{"formula": "Ca4AgIn12", "sg": "Im-3m", "xc": "r2SCAN meta-GGA", "mean Bader charge (Ca) [e]": 1.34, "mean Bader charge (Ag) [e]": -0.57, "mean Bader charge (In) [e]": -0.40}
{"formula": "hexagonal MnPtGa", "sg": "P63/mmc", "xc": "r2SCAN meta-GGA", "log moment slope with log volume": 0.35, "hydrostatic bulk modulus [GPa]": 146}
{"formula": "HfV2", "sg": "I4122", "xc": "r2SCAN meta-GGA", "states at the Fermi level [per eV per atom]": 1.24}
{"formula": "La2NiMnO6 (lanthanum nickel manganese oxide)", "sg": "Fm-3m", "xc": "HSE06 hybrid DFT", "theoretical least direct gap [eV]": 3.39}
{"formula": "MgTi2Si4O12", "sg": "P1", "xc": "r²SCAN+U", "elastic constant (C11) [GPa]": 260, "elastic constant (C12) [GPa]": 82.8, "elastic constant (C13) [GPa]": 79.4, "elastic constant (C22) [GPa]": 223, "elastic constant (C23) [GPa]": 80.0, "elastic constant (C33) [GPa]": 212}
{"formula": "Ba2ZrTiN4", "sg": "P4mm", "xc": "r2SCAN meta-GGA", "elastic constant (C11) [GPa]": 175, "elastic constant (C12) [GPa]": 121, "elastic constant (C13) [GPa]": 71.7, "elastic constant (C33) [GPa]": 126, "elastic constant (C44) [GPa]": 36.6, "elastic constant (C66) [GPa]": 114}
{"formula": "ScHfN", "sg": "P3m1", "xc": "r2SCAN meta-GGA", "states at the Fermi level per eV per atom of its element (Sc 3d)": 0.47, "states at the Fermi level per eV per atom of its element (Hf 5d)": 0.70, "states at the Fermi level per eV per atom of its element (N 2p)": 0.083}
{"formula": "Co2AuZn3", "sg": "Cmmm", "xc": "r2SCAN meta-GGA", "mean Bader basin volume (Co) [Å³]": 12.6, "mean Bader basin volume (Au) [Å³]": 19.3, "mean Bader basin volume (Zn) [Å³]": 11.9}